{"compound": "Sc2AlN3", "space_group": "I4/mmm, No. 139", "system": "(0 0 1) slab, t_film = 6.5 Å", "method": "MACE-MPA-0 (machine-learned potential)", "surface energy per unit area [J/m²]": 1.1}
{"compound": "CoFe4", "space_group": "I4/mmm, No. 139", "system": "(0 0 1) slab, t_film = 21.1 Å", "method": "WC", "remark": "doubtful: it includes the strain energy of another functional's geometry", "surface energy per unit area [J/m²]": 3.0}
{"compound": "PtTiSi", "space_group": "Pnma, No. 62", "system": "(0 0 1) slab, t_film = 11.1 Å", "method": "PW91", "remark": "doubtful: it includes the strain energy of another functional's geometry", "surface energy per unit area [J/m²]": 2.3}
{"compound": "TiScN2", "space_group": "Pmmn, No. 59", "system": "(0 1 0) slab, t_film = 6.6 Å", "method": "LDA", "surface energy per unit area [J/m²]": 1.6}